First-principles data

formula; space group; functional; remark; result
ZrMnNi4 intermetallic; F-43m; r2SCAN; -; "real part of the relative permittivity at 633 nm -13; imaginary dielectric function ε2(633 nm) 22"
lanthanum gallium carbide (La4GaC); Cmc2_1; r2SCAN; -; "fractional change in magnetic moment per fractional change in volume 4.98; bulk modulus of elasticity 37.8 GPa"
Li2BaIrCl8; P-1; r2SCAN+rVV10; -; "effective hole mass 14° away from the [01−1] direction 5.0 mₑ; hole effective mass at 14° from the normal to the bc plane 6.2 mₑ; effective hole mass 12° away from the [011] direction 20 mₑ"
FrClO4; P42/nmc; r2SCAN shifted to the HSE06 gap; -; "long-wavelength limit of the optical refractive index n∞ 1.54; high-frequency dielectric constant 2.37; 589 nm refractive index 1.55; long-wavelength refractive-index anisotropy 0.000; Δn at 589 nm 0.000; Vd 75"
cesium nickel oxide (CsNiO2); C2/c; r2SCAN+U; -; ΔE to next VB (same spin) 0.00 eV
Ti3Mn2Au; P4/mmm; r2SCAN; -; "wavelength of the dip in R(λ) 510 nm; reflectance at the dip 43 %"
barium zinc phosphide (Ba2ZnP2); Ibam; r2SCAN+rVV10 shifted to the HSE06 gap; -; "long-wavelength limit of the optical refractive index n∞ 2.92; high-frequency dielectric constant 8.54; 589 nm refractive index 3.48; long-wavelength refractive-index anisotropy 0.210; Δn at 589 nm 0.424; threshold energy for direct absorption of 1 per micrometer 1.48 eV"
Ba5Ag2Bi; I4/mcm; r2SCAN; -; density ρ 5.59 g/cc
LaUTiO6; P-31c; HSE06; -; largest absolute integrated magnetization in any U atomic sphere 0.88 μB
C12H12N4NiO4; Fddd; r2SCAN+rVV10; -; "Ni 3d orbital occupancy per atom 8.3; occupied Ni 3d band center relative to the valence band maximum -1.58 eV; C 2p orbital occupancy per atom 2.6; occupied C 2p band center relative to the valence band maximum -5.71 eV; O 2p orbital occupancy per atom 4.7; occupied O 2p band center relative to the valence band maximum -4.72 eV"
rubidium strontium niobium oxide (RbSr2NbO5); Immm; r2SCAN; -; non-SOC r2SCAN band gap 3.30 eV
Na5Sm4Si4O16F; I-4; HSE06; 4f levels left out; calculated minimum vertical gap between the valence and conduction bands 6.51 eV
Rb3SiS3; C2/m; r2SCAN+rVV10; -; "nearest-neighbour bond length d(Si–S) 2.15 Å; nearest-neighbour bond length d(Rb–S) 3.26 Å"
ordered Mg0.5Zn0.5Al3; Amm2; r2SCAN; -; worst-axis resistivity scaling figure of merit ρ0 × λ 7.17 ×10⁻¹⁶ Ω m²
gallium zirconium fluoride (GaZrF5); C2/c; r2SCAN; -; "average Bader volume of Ga 25.6 Å^3; average Bader volume of Zr 10.0 Å^3; average Bader volume of F 17.2 Å^3"
Cs2NaSc3F12; R-3m; r2SCAN; -; non-SOC r2SCAN band gap 7.04 eV
Ca2Mg3 intermetallic; P4/mmm; r2SCAN; -; "L* 88; redness (a*) 0.00; b* (CIELAB color) 5; metric chroma C*ab 5"
strontium gallium silicide (Sr4Ga2Si5); P2/m; r2SCAN; -; "Ga 4s orbital occupancy per atom 1.1; centroid of the occupied Ga 4s PDOS (EF = 0) -7.14 eV; Ga 4p orbital occupancy per atom 2.6; centroid of the occupied Ga 4p PDOS (EF = 0) -2.90 eV; Si 3p orbital occupancy per atom 3.3; centroid of the occupied Si 3p PDOS (EF = 0) -2.38 eV"
cesium rubidium osmium oxide (CsRb2OsO4); I-4m2; HSE06; -; "largest absolute integrated magnetization in any Os atomic sphere 0.34 μB; largest absolute integrated magnetization in any O atomic sphere 0.22 μB"
La2Ru4IrB4; Fmmm; r2SCAN; -; "reflectivity for light of wavelength 450 nm 45 %; reflectivity for light of wavelength 550 nm 44 %; reflectivity for light of wavelength 633 nm 44 %; reflectivity for light of wavelength 650 nm 44 %"
Fe4CoNi7 intermetallic; P-1; r2SCAN; -; Co atomic magnetic moment μ(Co) 2.00 μB
bismuth telluride (Bi3Te); Pmm2; r2SCAN+rVV10; -; "energy width ΔE of the hyperbolic window 0.00 eV; mean imaginary part of the interband dielectric function from 800 to 2500 nm 73"
Cs3BAs2; C2/c; r2SCAN+rVV10; -; VB1–VB2 splitting 0.00 eV
Sc2MgPd intermetallic; P4/mmm; r2SCAN; -; "principal EFG component Vzz at the Sc site 0.82 ×10²¹ V/m²; scandium electric field gradient (EFG) asymmetry parameter 0.00; magnitude of CQ(Sc) 4.35 MHz; frequency of the uppermost Sc NQR line 0.933 MHz; principal EFG component Vzz at the Mg site 0.53 ×10²¹ V/m²; magnesium electric field gradient (EFG) asymmetry parameter 0.00"